Simulation summary

Calculations on F migration by the interstitial mechanism in Pt [Fm-3m] with PBEsol on rescaled r2SCAN geometries (remark: not checked against measurements; run without spin, though r2SCAN would give the crystal moments) yield a migration barrier for 3D diffusion without ZPE correction of 0.73 eV and an Em for 3D diffusion (incl. r2SCAN ZPE) of 0.72 eV.
With PBEsol on rescaled r2SCAN geometries, we obtain for H hopping between interstitial positions in RhAl [Pm-3m] (remark: not checked against measurements) a migration barrier for 3D diffusion without ZPE correction of 0.37 eV and an Em for 3D diffusion (incl. r2SCAN ZPE) of 0.38 eV.
Calculations on F hopping between interstitial positions in NbAl3 [I4/mmm] with r2SCAN+rVV10 on rescaled r2SCAN geometries (remark: not checked against measurements; a lower path may have been missed; the barrier differs much at the rougher settings that chose the path) yield a migration barrier for 3D diffusion without ZPE correction of 1.20 eV and an Em for 3D diffusion (incl. r2SCAN ZPE) of 1.19 eV.
With r2SCAN, we obtain for O hopping between interstitial positions in Mo [Im-3m] (remark: this method missed its lab check on diffusivities; in at least one functional the barrier is too small to resolve) a migration barrier for 3D diffusion without ZPE correction of 0.02 eV and a ZPE-corrected migration barrier for 3D diffusion of 0.05 eV.